When 8H-SiC [P6$_3$mc] (under uniaxial strain of -3% in the [1$\bar{1}$00] direction) is calculated with r2SCAN, the total (electronic + ionic) dielectric constant is 9.8. Measurements on unstrained SiC (α, wurtzite type, P63mc) find a static permittivity of 10.2.
When Ga$_2$S$_2$Te [I4$_1$md] (under biaxial strain of +1.5% in the (110) plane, other dimensions fixed) is calculated with PBEsol, the total (electronic + ionic) dielectric constant is 9.4.
We ran r2SCAN on BeZn2CdSe4 [P-42m] and found that its total (electronic + ionic) dielectric constant is 9.4.
When ordered In$_{0.2}$Al$_{0.8}$Sb$_{0.8}$P$_{0.2}$ [Cm] is calculated with r2SCAN (remark: doubtful), the total (electronic + ionic) dielectric constant is 12.4.
When LaLuCu$_2$O$_2$Se$_2$ [P4mm] is calculated with r²SCAN+D3(BJ)-ATM, the total (electronic + ionic) dielectric constant is 19.8.
We ran PBEsol on BaMgS$_2$O$_8$ [R$\bar{3}$] and found that its total (electronic + ionic) dielectric constant is 8.3.
When ordered Ga$_{0.625}$Sc$_{0.375}$N [P3m1] (constrained to the Ga$_5$Al$_3$N$_8$ lattice) is calculated with PBEsol, the total (electronic + ionic) dielectric constant is 10.5.
When Li8Po3Te [Pm-3m] is calculated with PBEsol, the total (electronic + ionic) dielectric constant is 9.1.